Within HSE06 + spin-orbit coupling, hole transport in bismuth rhodium oxide (BiRhO3) (Pnma, orthorhombic) is found to have a S (600 K, doping 1e+18 cm⁻³) of 757 uV/K, a S (600 K, doping 1e+19 cm⁻³) of 559 uV/K, a S (600 K, doping 1e+20 cm⁻³) of 361 uV/K and a S (600 K, doping 1e+21 cm⁻³) of 168 uV/K.
Mobile electrons in O9 Sc2 Sr3 Te1 (P-3m1, trigonal) was studied in HSE06 + spin-orbit coupling, where its S (600 K, doping 1e+18 cm⁻³) equals -601 uV/K, its S (600 K, doping 1e+19 cm⁻³) equals -406 uV/K, its S (600 K, doping 1e+20 cm⁻³) equals -233 uV/K and its S (600 K, doping 1e+21 cm⁻³) equals -122 uV/K.
Holes in RuIn3 (P42/mnm) was studied in r2SCAN + spin-orbit coupling (remark: The undoped crystal's own electrons and holes change the coefficient by 10 μV/K or more up to 10¹⁹ per cm³ at 600 K and up to 10²⁰ at 900 K, and the second set's often at heavier doping and lower temperature too. Those values hang on the gap, and on giving electrons and holes the same relaxation time. HSE06 gives these bands a gap of 0.56 eV), where its S (600 K, doping 1e+18 cm⁻³) equals 262 uV/K, its S (600 K, doping 1e+19 cm⁻³) equals 354 uV/K, its S (600 K, doping 1e+20 cm⁻³) equals 230 uV/K and its S (600 K, doping 1e+21 cm⁻³) equals 99 uV/K.
Within HSE06 + spin-orbit coupling, holes in cubic Rb2TiF6 (Fm-3m) (remark: The holes are so heavy that they may hop rather than move in bands, which the calculation assumes) is found to have a S (600 K, doping 1e+18 cm⁻³) of 893 uV/K, a S (600 K, doping 1e+19 cm⁻³) of 695 uV/K, a S (600 K, doping 1e+20 cm⁻³) of 496 uV/K and a S (600 K, doping 1e+21 cm⁻³) of 297 uV/K.
Electrons in Ge2TeS2 (Cc) was studied in HSE06 + spin-orbit coupling, where its S (600 K, doping 1e+18 cm⁻³) equals -677 uV/K, its S (600 K, doping 1e+19 cm⁻³) equals -479 uV/K, its S (600 K, doping 1e+20 cm⁻³) equals -285 uV/K and its S (600 K, doping 1e+21 cm⁻³) equals -111 uV/K.
Within r2SCAN + spin-orbit coupling, mobile electrons in Ba2 O6 Se1 Sr1 (Fm-3m, cubic) is found to have a S (600 K, doping 1e+18 cm⁻³) of -531 uV/K, a S (600 K, doping 1e+19 cm⁻³) of -337 uV/K, a S (600 K, doping 1e+20 cm⁻³) of -178 uV/K and a S (600 K, doping 1e+21 cm⁻³) of -91 uV/K.
Mobile electrons in Ba3 In2 O5 Se1 (P4/mmm, tetragonal) was studied in HSE06 + spin-orbit coupling, where its S (600 K, doping 1e+18 cm⁻³) equals -397 uV/K, its S (600 K, doping 1e+19 cm⁻³) equals -208 uV/K and its S (600 K, doping 1e+20 cm⁻³) equals -68 uV/K.
Within r2SCAN + spin-orbit coupling, mobile electrons in ordered CdTe0.75S0.25 (Pmm2, orthorhombic) is found to have a S (600 K, doping 1e+18 cm⁻³) of -300 uV/K, a S (600 K, doping 1e+19 cm⁻³) of -131 uV/K and a S (600 K, doping 1e+20 cm⁻³) of -44 uV/K.
Within r2SCAN + spin-orbit coupling, hole transport in Cd1 Hg2 Se1 Te2 (Cmc2_1, orthorhombic) (remark: The undoped crystal's own electrons and holes change the coefficient by 10 μV/K or more up to 10¹⁹ per cm³ at 300 K, up to 10²⁰ at 600 K and up to 10²⁰ at 900 K, and the second set's often at heavier doping and lower temperature too. Those values, of which some even have their sign reversed, hang on the gap, and on giving electrons and holes the same relaxation time. r2SCAN can close a real gap. HSE06 gives these bands a gap of 0.25 eV) is found to have a S (600 K, doping 1e+18 cm⁻³) of -70 uV/K, a S (600 K, doping 1e+19 cm⁻³) of 45 uV/K, a S (600 K, doping 1e+20 cm⁻³) of 175 uV/K and a S (600 K, doping 1e+21 cm⁻³) of 60 uV/K.
Holes in KAs4O6I (P6/mmm) was studied in r2SCAN + spin-orbit coupling, where its S (600 K, doping 1e+18 cm⁻³) equals 687 uV/K, its S (600 K, doping 1e+19 cm⁻³) equals 489 uV/K, its S (600 K, doping 1e+20 cm⁻³) equals 293 uV/K and its S (600 K, doping 1e+21 cm⁻³) equals 108 uV/K.
Within HSE06 + spin-orbit coupling, holes in MgSe2O5 (Pbcn) is found to have a S (600 K, doping 1e+18 cm⁻³) of 639 uV/K, a S (600 K, doping 1e+19 cm⁻³) of 441 uV/K, a S (600 K, doping 1e+20 cm⁻³) of 248 uV/K and a S (600 K, doping 1e+21 cm⁻³) of 86 uV/K.
Mobile electrons in yttrium bismuth oxide (YBiO4) (P2/c, monoclinic) was studied in r2SCAN + spin-orbit coupling, where its S (600 K, doping 1e+18 cm⁻³) equals -475 uV/K, its S (600 K, doping 1e+19 cm⁻³) equals -280 uV/K and its S (600 K, doping 1e+20 cm⁻³) equals -115 uV/K.
Within HSE06 + spin-orbit coupling, hole transport in karrooite (MgTi2O5) (Cmcm, orthorhombic) is found to have a S (600 K, doping 1e+18 cm⁻³) of 782 uV/K, a S (600 K, doping 1e+19 cm⁻³) of 584 uV/K, a S (600 K, doping 1e+20 cm⁻³) of 389 uV/K and a S (600 K, doping 1e+21 cm⁻³) of 211 uV/K.
Within r2SCAN + spin-orbit coupling, hole transport in scandium fluoride (ScF3) (Pm-3m, cubic) is found to have a S (600 K, doping 1e+18 cm⁻³) of 882 uV/K, a S (600 K, doping 1e+19 cm⁻³) of 684 uV/K, a S (600 K, doping 1e+20 cm⁻³) of 485 uV/K and a S (600 K, doping 1e+21 cm⁻³) of 287 uV/K.
Within r2SCAN + spin-orbit coupling, hole transport in TiP-type HfP (P6_3/mmc, hexagonal) (remark: The undoped crystal's own electrons and holes change the coefficient by 10 μV/K or more up to 10²¹ per cm³ at 300 K, up to 10²¹ at 600 K and up to 10²¹ at 900 K, and the second set's often at heavier doping and lower temperature too. Those values, of which some even have their sign reversed, hang on the overlap, and on giving electrons and holes the same relaxation time. r2SCAN can close a real gap) is found to have a S (600 K, doping 1e+18 cm⁻³) of -25 uV/K, a S (600 K, doping 1e+19 cm⁻³) of -25 uV/K, a S (600 K, doping 1e+20 cm⁻³) of -25 uV/K and a S (600 K, doping 1e+21 cm⁻³) of -13 uV/K.
Within r2SCAN + spin-orbit coupling, mobile electrons in As1 O4 P1 (Pnma, orthorhombic) is found to have a S (600 K, doping 1e+18 cm⁻³) of -726 uV/K, a S (600 K, doping 1e+19 cm⁻³) of -528 uV/K, a S (600 K, doping 1e+20 cm⁻³) of -330 uV/K and a S (600 K, doping 1e+21 cm⁻³) of -142 uV/K.
Within r2SCAN + spin-orbit coupling, mobile electrons in potassium palladium phosphide (K2PdP2) (Cmcm, orthorhombic) (remark: The undoped crystal's own electrons and holes change the coefficient by 10 μV/K or more up to 10¹⁹ per cm³ at 900 K, and the second set's often at heavier doping and lower temperature too. Those values hang on the gap, and on giving electrons and holes the same relaxation time. r2SCAN usually makes a gap too narrow. HSE06 gives these bands a gap of 1.77 eV) is found to have a S (600 K, doping 1e+18 cm⁻³) of -769 uV/K, a S (600 K, doping 1e+19 cm⁻³) of -572 uV/K, a S (600 K, doping 1e+20 cm⁻³) of -374 uV/K and a S (600 K, doping 1e+21 cm⁻³) of -182 uV/K.
Within r2SCAN + spin-orbit coupling, mobile electrons in holmium molybdenum carbide (Ho2Mo2C3) (C2/m, monoclinic) (remark: The undoped crystal's own electrons and holes change the coefficient by 10 μV/K or more up to 10²¹ per cm³ at 300 K, up to 10²¹ at 600 K and up to 10²¹ at 900 K, and the second set's often at heavier doping and lower temperature too. Those values hang on the overlap, and on giving electrons and holes the same relaxation time. r2SCAN can close a real gap) is found to have a S (600 K, doping 1e+18 cm⁻³) of -15 uV/K, a S (600 K, doping 1e+19 cm⁻³) of -15 uV/K, a S (600 K, doping 1e+20 cm⁻³) of -15 uV/K and a S (600 K, doping 1e+21 cm⁻³) of -18 uV/K.
Mobile electrons in double perovskite LiLa2NbO6 was studied in HSE06 + spin-orbit coupling, where its S (600 K, doping 1e+18 cm⁻³) equals -748 uV/K, its S (600 K, doping 1e+19 cm⁻³) equals -550 uV/K, its S (600 K, doping 1e+20 cm⁻³) equals -353 uV/K and its S (600 K, doping 1e+21 cm⁻³) equals -166 uV/K.
Within HSE06 + spin-orbit coupling, mobile electrons in cristobalite-like GeSe2 (I-42d, tetragonal) is found to have a S (600 K, doping 1e+18 cm⁻³) of -590 uV/K, a S (600 K, doping 1e+19 cm⁻³) of -393 uV/K, a S (600 K, doping 1e+20 cm⁻³) of -205 uV/K and a S (600 K, doping 1e+21 cm⁻³) of -86 uV/K.
Mobile electrons in strontium hafnium oxide (SrHfO3) (Cmcm, orthorhombic) was studied in r2SCAN + spin-orbit coupling, where its S (600 K, doping 1e+18 cm⁻³) equals -558 uV/K, its S (600 K, doping 1e+19 cm⁻³) equals -362 uV/K, its S (600 K, doping 1e+20 cm⁻³) equals -185 uV/K and its S (600 K, doping 1e+21 cm⁻³) equals -81 uV/K.
Holes in YCuMgSe3 (P21/m) was studied in r2SCAN + spin-orbit coupling (remark: The undoped crystal's own electrons and holes change the coefficient by 10 μV/K or more up to 10¹⁸ per cm³ at 900 K, and the second set's often at heavier doping and lower temperature too. Those values hang on the gap, and on giving electrons and holes the same relaxation time. r2SCAN usually makes a gap too narrow. HSE06 gives these bands a gap of 1.54 eV), where its S (600 K, doping 1e+18 cm⁻³) equals 640 uV/K, its S (600 K, doping 1e+19 cm⁻³) equals 442 uV/K, its S (600 K, doping 1e+20 cm⁻³) equals 244 uV/K and its S (600 K, doping 1e+21 cm⁻³) equals 52 uV/K.
Within HSE06 + spin-orbit coupling, mobile electrons in Mg3[BPO4(OH)3]2·6H2O (P-1, triclinic) is found to have a S (600 K, doping 1e+18 cm⁻³) of -499 uV/K, a S (600 K, doping 1e+19 cm⁻³) of -303 uV/K and a S (600 K, doping 1e+20 cm⁻³) of -128 uV/K.
Hole transport in zirconium tungsten oxide (ZrW2O8) (P-3m1, trigonal) was studied in r2SCAN + spin-orbit coupling, where its S (600 K, doping 1e+18 cm⁻³) equals 848 uV/K, its S (600 K, doping 1e+19 cm⁻³) equals 650 uV/K, its S (600 K, doping 1e+20 cm⁻³) equals 452 uV/K and its S (600 K, doping 1e+21 cm⁻³) equals 254 uV/K.